Q: What does r2SCAN+rVV10 give for alpha-BaAl2Ge2?
A: The K0 is 60 GPa.

Q: What does DFT (r2SCAN) give for Bi6NpO12 (R-3)?
A: The K0 is 58 GPa.

Q: What does DFT (r2SCAN) give for ErFeSi (P4/nmm)?
A: The K0 is 101 GPa.

Q: What does DFT (r2SCAN) give for DyV2Fe10 (Immm)?
A: The K0 is 135 GPa.

Task: estimate the r2SCAN+rVV10 result for hexagonal Pd2Ge.
Answer: K0 176 GPa

Task: estimate the r2SCAN+rVV10 result for LaCoGe3 (I4mm).
Answer: K0 107 GPa

Task: estimate the DFT (r2SCAN) result for alpha-BaCu2S2.
Answer: K0 73 GPa

Q: What does DFT (r2SCAN) give for EuIrZn2 (Cmcm)?
A: The K0 is 53 GPa.

Task: estimate the DFT (r2SCAN) result for SrCa2Ir (Cmcm).
Answer: K0 28 GPa

Q: What does DFT (r2SCAN) give for Ba2PtGe3 (Fmmm)?
A: The K0 is 56 GPa.

Task: estimate the DFT (r2SCAN) result for MnCo6As4 (P-6m2).
Answer: K0 168 GPa

Q: What does r2SCAN+U give for Na3Cu2FeO6 (C2/m)?
A: The K0 is 98 GPa.